Calculated properties

orthorhombic-phase (100) Hf0.5Zr0.5O2 on top of a-SiO2, O vacancy with added 2 H (charge +2; 0.7 Å into the amorphous SiO2 from the interface; nearest its centre are Si at 1.0 Å, O at 1.2 Å and H at 1.6 Å) in a stack by PBEsol on HSE06 geometries (remark: atoms' shifts narrowly missed their lab check; one small model of the interface; the alloy is an ordered stand-in; includes a wider rearrangement of the stack) => defect-induced initial-state Si 2p CLS of a single atom at 1.0 Å from the centre of the defect 0.52 eV, defect-induced initial-state O 1s CLS of a single atom at 1.2 Å from the centre of the defect 0.56 eV, defect-induced initial-state O 1s CLS of a single atom at 1.8 Å from the centre of the defect 0.54 eV, defect-induced initial-state O 1s CLS of a single atom at 1.9 Å from the centre of the defect 0.64 eV, defect-induced initial-state O 1s CLS of a single atom at 2.6 Å from the centre of the defect 1.75 eV, defect-induced initial-state Zr 3d CLS of a single atom at 2.9 Å from the centre of the defect 0.54 eV
SiO2/Si3N4 interface, N vacancy (charge -3; 6.2 Å into the amorphous Si3N4 from the interface; nearest its centre are Si at 1.4 Å, Si at 1.7 Å and Si at 1.8 Å) in a stack by PBEsol on HSE06 geometries (remark: atoms' shifts narrowly missed their lab check; one small model of the interface; not converged with the cell's size) => defect-induced initial-state Si 2p CLS of a single atom at 1.4 Å from the centre of the defect -1.37 eV, defect-induced initial-state Si 2p CLS of a single atom at 1.7 Å from the centre of the defect -1.87 eV, defect-induced initial-state Si 2p CLS of a single atom at 1.8 Å from the centre of the defect -2.29 eV, defect-induced initial-state N 1s CLS of a single atom at 2.1 Å from the centre of the defect -0.91 eV, defect-induced initial-state N 1s CLS of a single atom at 2.5 Å from the centre of the defect -1.48 eV, defect-induced initial-state N 1s CLS of a single atom at 2.8 Å from the centre of the defect -1.26 eV
slab of GaN with Si3N4-covered polar faces, Si dangling bond (backed by three N) (charge -1; 5.2 Å into the amorphous Si3N4 from the interface at the N face (000-1) of GaN; nearest its centre are Si at 0.0 Å, N at 1.8 Å and N at 1.8 Å) in a stack by PBEsol on HSE06 geometries (remark: atoms' shifts narrowly missed their lab check; one small model of the interface) => defect-induced initial-state Si 2p CLS of a single atom at 3.5 Å from the centre of the defect -0.43 eV, defect-induced initial-state N 1s CLS of a single atom at 3.6 Å from the centre of the defect -0.40 eV
Si4O5N2/Si(001) stack, O vacancy with added F (charge +1; 0.3 Å into the amorphous Si4O5N2 from the interface; nearest its centre are F at 0.1 Å, Si at 1.7 Å and Si at 2.0 Å) in a stack by PBEsol on HSE06 geometries (remark: atoms' shifts narrowly missed their lab check; one small model of the interface) => defect-induced Si 2p core-level binding energy shift (initial-state approximation, single atom at 3.9 Å from the defect centre, lower-valued of 2 groups there) 0.34 eV, defect-induced initial-state Si 2p binding-energy shift for one atom 3.9 Å from the defect center (higher-valued of 2 site types at that distance) 0.46 eV, defect-induced initial-state Si 2p CLS of a single atom at 4.1 Å from the centre of the defect 0.43 eV
SiO2 (nitrided) on SiC (4H polytype, polar planes), interstitial H (charge -1; 2.5 Å into the 4H-SiC from the interface at the Si face (0001) of 4H-SiC; nearest its centre are H at 0.0 Å, Si at 1.7 Å and Si at 1.8 Å) in a stack by PBEsol on HSE06 geometries (remark: atoms' shifts narrowly missed their lab check; one small model of the interface) => mean defect-induced chemical shift of the silicon 2p binding energy (initial state, 2 atoms at 3.5 Å from the defect centre) -0.42 eV, defect-induced initial-state C 1s CLS of a single atom at 3.6 Å from the centre of the defect -0.36 eV, mean defect-induced chemical shift of the silicon 2p binding energy (initial state, 3 atoms at 3.6 Å from the defect centre) -0.42 eV
SiO2/Si(111) stack, O vacancy (charge 0; 2.5 Å into the amorphous SiO2 from the interface; nearest its centre are Si at 1.2 Å, Si at 1.5 Å and O at 1.9 Å) in a stack by PBEsol on HSE06 geometries (remark: atoms' shifts narrowly missed their lab check; one small model of the interface) => defect-induced initial-state Si 2p binding-energy shift for one atom 3.8 Å from the defect center (higher-valued of 2 site types at that distance) 0.09 eV, defect-induced initial-state O 1s CLS of a single atom at 3.8 Å from the centre of the defect 0.00 eV, defect-induced initial-state Si 2p CLS of a single atom at 3.9 Å from the centre of the defect 0.02 eV, defect-induced initial-state Si 2p CLS of a single atom at 4.1 Å from the centre of the defect 0.06 eV
ZrO2/SiO2 bilayer on (001) silicon, interstitial H (charge +1; 7.8 Å into the Si from the Si/SiO2 interface at the channel's lower face; nearest its centre are H at 0.0 Å, Si at 1.6 Å and Si at 1.6 Å) in a stack by PBEsol on HSE06 geometries (remark: atoms' shifts narrowly missed their lab check; one small model of the interface) => defect-induced initial-state Si 2p CLS of a single atom at 4.1 Å from the centre of the defect 0.26 eV
HfO2/Si(001) stack, O vacancy with added 2 H (charge +2; 1.4 Å into the amorphous HfO2 from the interface; nearest its centre are Hf at 1.8 Å, O at 2.0 Å and Si at 2.1 Å) in a stack by PBEsol on HSE06 geometries (remark: atoms' shifts narrowly missed their lab check; one small model of the interface; the passivant doesn't stay bonded at the defect) => defect-induced initial-state Si 2p CLS of a single atom at 4.3 Å from the centre of the defect 0.11 eV, defect-induced initial-state Hf 4f CLS of a single atom at 4.7 Å from the centre of the defect 0.13 eV, mean defect-induced chemical shift of the oxygen 1s binding energy (initial state, 2 atoms at 4.8 Å from the defect centre) 0.50 eV, defect-induced initial-state O 1s CLS of a single atom at 5.1 Å from the centre of the defect 0.43 eV, defect-induced initial-state Hf 4f CLS of a single atom at 5.2 Å from the centre of the defect 0.44 eV
Hf0.5Zr0.5O2/SiO2 bilayer on (001) silicon, O vacancy (charge +2; 1.7 Å into the amorphous SiO2 from the SiO2/Hf0.5Zr0.5O2 interface nearest the channel's lower face; nearest its centre are O at 2.4 Å, Si at 2.5 Å and O at 2.6 Å) in a stack by PBEsol on HSE06 geometries (remark: atoms' shifts narrowly missed their lab check; one small model of the interface) => defect-induced initial-state Si 2p CLS of a single atom at 3.5 Å from the centre of the defect 0.54 eV, defect-induced initial-state Zr 3d CLS of a single atom at 3.5 Å from the centre of the defect 0.12 eV, defect-induced initial-state O 1s CLS of a single atom at 3.6 Å from the centre of the defect 0.20 eV, defect-induced initial-state O 1s CLS of a single atom at 3.7 Å from the centre of the defect 0.27 eV
HfO2 with an interfacial layer of SiO2 on Si0.75Ge0.25(001) strained to match silicon, interstitial H (charge 0; spin moment 1 μB; 1.4 Å into the amorphous SiO2 from the Si0.75Ge0.25/SiO2 interface at the channel's lower face; nearest its centre are H at 0.0 Å, Si at 1.5 Å and H at 2.4 Å) in a stack by PBEsol on HSE06 geometries (remark: atoms' shifts narrowly missed their lab check; one small model of the interface; the alloy is an ordered stand-in) => defect-induced initial-state Si 2p CLS of a single atom at 1.5 Å from the centre of the defect -0.14 eV, defect-induced initial-state O 1s CLS of a single atom at 2.5 Å from the centre of the defect 0.05 eV, defect-induced initial-state O 1s CLS of a single atom at 2.7 Å from the centre of the defect -0.02 eV, mean defect-induced chemical shift of the oxygen 1s binding energy (initial state, 2 atoms at 3.0 Å from the defect centre) 0.02 eV, defect-induced initial-state Ge 2p CLS of a single atom at 3.1 Å from the centre of the defect 0.03 eV, mean defect-induced chemical shift of the silicon 2p binding energy (initial state, 2 atoms at 3.3 Å from the defect centre) -0.03 eV